When I1 In2 P1 (R3m) (at 0.5 GPa) is calculated with PBE+D3(BJ) (remark: doubtful), the electron band mass is 0.39 mₑ.
We ran PBE on Pb6 S1 Se2 Te3 (C2) ((100) in-plane biaxial strain of +0.8%) and found that its electron band mass is 0.17 mₑ.
We ran rev-vdW-DF2 on ordered Sn0.5Ge0.5S (Pmn2_1) (remark: doubtful: the k-points may have missed a band edge, or a crossing of bands) and found that its electron band mass is 0.25 mₑ.
When rock-salt SrSe (Fm-3m) is calculated with r2SCAN, the electron band mass is 0.40 mₑ.
We ran r²SCAN+rVV10 on Cd1 Ge1 O2 (P4mm) (at 1 GPa) and found that its electron band mass is 0.46 mₑ.
When K4PtPdF12 (potassium platinum palladium fluoride) (R-3m) is calculated with PBE, the electron band mass is 3.89 mₑ.
We ran PBE on cubic perovskite barium metatitanate ((001) in-plane biaxial strain of -1.2%) and found that its electron band mass is 0.60 mₑ. Experimentally, unstrained BaTiO3 (phase not stated) has an electron mass of 10 m_e (smallest effective mass, slightly oxygen-deficient).
We ran GLLB-SC on Nb1 O6 Sb1 Ti1 (P-1) ((001) in-plane biaxial strain of +1%) (remark: doubtful) and found that its electron band mass is 2.72 mₑ.
When WMoS3Se (P3m1) (+2.4% biaxial strain in the (0001) plane, other dimensions held) is calculated with PBE+D3(BJ), the electron band mass is 0.42 mₑ.
We ran PBE on LaY2LuO6 (P3m1) and found that its electron band mass is 1.67 mₑ.
When PbSrHf2O6 (lead strontium hafnium oxide) (Amm2) is calculated with PBE (remark: doubtful), the electron band mass is 0.90 mₑ.
When Sc2AlN3 (scandium aluminum nitride) (P-3m1) is calculated with PBE, the electron band mass is 0.31 mₑ.
We ran GLLB-SC on trirutile-type magnesium ditantalate and found that its electron band mass is 1.96 mₑ.
When GeSi11 (P-4m2) is calculated with r2SCAN (remark: doubtful), the electron band mass is 0.26 mₑ.
We ran r²SCAN+rVV10 on La2YAl3O9 (lanthanum yttrium aluminum oxide) (P-3m1) and found that its electron band mass is 0.52 mₑ.
We ran PBE on cubic lanthanum aluminium oxide ((111) in-plane biaxial strain of +4.5%) and found that its electron band mass is 0.63 mₑ.